When Li2Ti3Pd2AuIn3 [I-4m2] is calculated with HSEsol, the cell volume per atom is 16.6 Å³/atom.
When Ni$_{2}$IrPt$_{2}$ [C2/m, monoclinic] is calculated with r2SCAN+rVV10, the largest site-resolved magnetic moment is 0.87 μ_B, the magnetic polarization J is 0.49 T, the magnitude of the spin polarisation of the Fermi-level density of states is 29 % and the energy change from FM to the most stable non-FM ordering is 21 meV per magnetic atom.
When Ca5La3Cu8O16 [P4/mmm] is calculated with r2SCAN+U, the cell volume per atom is 12.5 Å³/atom.
When SiTeS [P2$_{1}$/c, monoclinic] is calculated with r2SCAN meta-GGA, the formation enthalpy is -0.41 eV per atom.